formula; symmetry; system; theory; remark; energy difference ΔE with respect to the C2 ordered configuration [meV/atom]
La₄PdPt₃Si₄; P1; Cm atomic arrangement; r2SCAN-L; doubtful: it includes the strain energy of another functional's geometry; 0.381